First-principles data

[RPBE ΔSCF on r2SCAN+rVV10 geometries] pristine W(110), surface W atom (bonded to 10 W, and to 2 C of the adsorbate; 0.1 Å above the adsorbate-free surface's top heavy atom; one of 3 alike) beside the adsorbed product of the step aniline → NHPh* + H* (aniline dissociates at a bond to H), surface coverage 0.88 nm⁻² (remark: its lab check passed, but had no case like this; the product may have lower forms): W 4f7/2 binding energy (referenced to the Fermi level, calibrated to one measured line) = 31.17 eV, binding energy offset of the tungsten 4f7/2 photoemission peak from the substrate's own peak = -0.22 eV
[HSE06] an O vacancy in a stack of amorphous HfO2 between Ti3AlC(001) electrodes, 7.0 Å from the electrode's outer plane at interface 1, in the amorphous HfO2, at a site bonded to 4 Hf, 7.2×10¹³ per cm² (remark: one site in one model; includes a false magnetism of the electrode; not checked against measurements): defect formation energy at the electrode Fermi level, referenced to O₂ molecules = 6.09 eV, ΔE(O at this site → O interstitial inside the metal electrode), negative if downhill = 1.87 eV, scavenging energy for moving this site's O into an existing C vacancy in the electrode (negative = favourable) = 0.51 eV, interface segregation energy of O from this site, nearer interface (negative if favourable) = 1.37 eV
[ωB97M-V//r2SCAN+rVV10] amorphous Si₃N₄ surface with 4.3 NH₂ nm⁻² and 4.3 NH nm⁻², reaction N-H* + SiH2I2 → N-SiH2I* + HI, slab cell with a surface area of 1.16 nm² (remark: r2SCAN+rVV10 missed its lab check on barriers; its edge-sharing tetrahedra may be unusually reactive; one patch of a glass that a learned potential made; the adsorbed molecule has a nearly broken bond; the slab has a lower form): transition-state energy relative to the adsorbed state = 0.51 eV
[r2SCAN on HSE06 geometries] c-Si, niobium at an interstitial site, charge +2, spin 3/2, about Td symmetry, nucleus: Si with 4 Si at 2.35 to 2.44 Å and 1 Nb at 2.79 Å, 2.79 Å from the atom with the most spin, mean of 6 alike (remark: sensitive to the k-mesh): net spin within the atom's Voronoi cell = 0.128 electrons